{"formula": "GaInO4Zn", "sg": "No. 160", "case": "interstitial As (As_i), ordered approximant, 1e20 defects/cc, each with charge +3, excl. free-carrier scattering, directional avg.", "xc": "PBEsol (partly with r2SCAN force constants) + T-matrix and Boltzmann transport", "remark": "the same calculation in r2SCAN missed its lab check on dopants that give free carriers; the defect's scattering is probably a little low; the real, disordered material conducts heat much less well; rough, as an atom is too loosely held to be harmonic", "kL (T = 300 K, boundary scattering length 20 nm) [W/(m K)]": 3.89, "kL (T = 300 K, boundary scattering length 100 nm) [W/(m K)]": 5.69, "kL (T = 300 K, boundary scattering length 1000 nm) [W/(m K)]": 8.17}